DFT results

Task: estimate the HSE result for ScInSe2O6F2 in Pm.
Answer: computed minimum direct band gap 5.250 eV